Calculated properties

| Crystal | Case | Functional | Remark | Result |
|---|---|---|---|---|
| Si₀.₅Ge₀.₅(100) slab with one Si-bound OH and one Ge-bound H per dimer, alternating between the two sides of the row | F atom (in F4S, which has no bond to the surface; bonded to S; one of 2 alike) of reacted SF6 (split into F4S (with no bond to the surface) and 2 × F (on Si)), coverage 0.82 per nm² | r2SCAN on r2SCAN+rVV10 geometries | one random arrangement of the alloy; other products may be lower | Q_Bader of F (ground state) -0.67 e |
| F-terminated m-HfO₂(1̄11) (18.3 F nm⁻²) | F atom (bonded to H, and to Hf of the surface; donating an H bond to F) of intact adsorbed HF, coverage 0.76 per nm² | r2SCAN on r2SCAN+rVV10 geometries | the surface is metastable, as it has a lower form; a bond of the surface opens | Q_Bader of F (ground state) -0.78 e; Bader charge on F in the core-hole state, including the charge of the hole 0.00 e; number of electrons gained by the adsorbate on core-hole formation from Bader analysis, which overestimates the charge transfer 0.19 |
| AlN(0001) with a 3:4 ratio of adsorbed F to top-layer Al | surface F atom (bonded to Al; 0.1 Å below the adsorbate-free surface's top heavy atom; one of 2 alike) beside reacted SiH2Cl2 (split into ClH2Si (on Al and F) and Cl (on Al)), coverage 1.00 per nm² | r2SCAN on r2SCAN+rVV10 geometries | the slab has an unscreened polarization field; other products may be lower | Q_Bader of F (ground state) -0.86 e; Bader charge on F in the core-hole state, including the charge of the hole -0.03 e; max–min spread in initial-state F 1s chemical shifts among like atoms 0.08 eV |
| 2×1-reconstructed Si(100) slab with both atoms of every dimer singly F-terminated | surface F atom (bonded to Si, and to Zr of the adsorbate; level with the adsorbate-free surface's top heavy atom) beside reacted ZrCp(NMe2)3 (split into C9H17FN2Zr (with F from the slab, on F) and C2H6N (on Si)), coverage 0.85 per nm² | r2SCAN on r2SCAN+rVV10 geometries | other products may be lower | Q_Bader of F (ground state) -0.88 e; Bader charge on F in the core-hole state, including the charge of the hole -0.09 e |
| hydroxylated (0001) surface of wurtzite ZnO with 5.6 bridging OH groups per nm² | F atom (bonded to Cl; accepting an H bond from O) of intact adsorbed ClF3, coverage 0.92 per nm² | r2SCAN on r2SCAN+rVV10 geometries | the slab has an unscreened polarization field; partly dissociated, with a bond stretched by over 18%; at best metastable, as a reacted form is lower; a bond of the surface opens | Q_Bader of F (ground state) -0.57 e |